At the PBE+rVV10L level, orthorhombic V2WNbGe8 (Pmmm) shows an E_form of -0.16 eV atom⁻¹.
At the GGA-PBE level, LuBiAl2O6 (P4/mmm) (remark: doubtful: it includes the strain energy of another functional's geometry) shows an E_form of -2.55 eV atom⁻¹.
According to r²SCAN, trigonal AlBNP (P3m1) (remark: doubtful: it includes the strain energy of another functional's geometry) has an E_form of -0.07 eV atom⁻¹.
According to LDA, trigonal Sn2S3Se (P3m1) (remark: doubtful: it includes the strain energy of another functional's geometry) has an E_form of -0.46 eV atom⁻¹.
At the PW91 level, trigonal Nb4Cr2C3 (P-3m1) (remark: doubtful: it includes the strain energy of another functional's geometry) shows an E_form of -0.33 eV atom⁻¹.
According to PBE+U, monoclinic CoBaC2O6 (C2/m) has an E_form of -2.17 eV atom⁻¹.
At the r²SCAN level, tetragonal Al2GaInP4 (P-4m2) shows an E_form of -0.58 eV atom⁻¹.
At the GGA-PBE level, antifluorite Cu2Te shows an E_form of 0.14 eV atom⁻¹. When Cu2Te (phase not stated) is measured, the formation enthalpy is -10 kcal/mol (298 K).